{"formula": "a-In2O3", "case": "O atom (bonded to 3 In at 2.05 to 2.12 Å), quenched, defect-free, sample ID 2", "xc": "HSE06 on r²SCAN geometries", "remark": "such values missed their lab check; a learned potential made the glass", "electric quadrupole coupling constant C_Q of the O-17 nucleus [MHz]": 5.51}
{"formula": "diamond cubic Si", "sg": "Fd-3m", "case": "interstitial Mg", "xc": "r²SCAN", "remark": "may be far off, from a poor partition", "Bader charge on Mg for defect charge state q = +2 [e]": 1.64}
{"formula": "Sn4AuNi2", "sg": "R-3m, No. 166", "case": "crystal structure from r2SCAN", "xc": "r²SCAN + Boltzmann transport with a constant mean free path", "remark": "this method missed its lab check; the mean Hall coefficient's sign depends on the scattering that is assumed; the bands' parts of the mean Hall coefficient nearly cancel, so unequal scattering could change even its sign; so anisotropic that a polycrystal's value can lie far from the mean", "ordinary low-field Hall coefficient RH for B ∥ a at 295 K (negative for electrons) [×10⁻¹⁰ m³/C]": -0.536, "low-field ordinary RH (295 K, H ∥ c) [×10⁻¹⁰ m³/C]": 0.687, "ordinary RH at 295 K (low-field limit, directional average, negative if electron-like) [×10⁻¹⁰ m³/C]": -0.128}
{"formula": "K–Zn pair (neutral atoms, isolated)", "case": "μ < 0 if Zn is δ−, lowest-energy electronic solution found", "xc": "scalar-relativistic r²SCAN", "dipole moment μ at an interatomic distance of 0.2 Å [D]": 0.52, "dipole moment μ at an interatomic distance of 0.25 Å [D]": 0.55, "dipole moment μ at an interatomic distance of 0.3 Å [D]": -0.05, "dipole moment μ at an interatomic distance of 0.35 Å [D]": -2.30, "dipole moment μ at an interatomic distance of 0.4 Å [D]": -3.19, "dipole moment μ at an interatomic distance of 0.45 Å [D]": -4.95}